| compound | functional | ΔE vs. fluorite phase [meV/atom] |
|---|---|---|
| monoclinic hafnium oxide | PET-OMat-S+D3(BJ) (machine-learned potential) | -71.89 |
| baddeleyite (zirconia) | r²SCAN | -56.18 |